First-principles data

## TiRuIrAl in #216
PBEsol results
volume per atom: 14 Å^3/atom

## W2Te3S in Cm
r2SCAN+rVV10 results
volume per atom: 24 Å^3/atom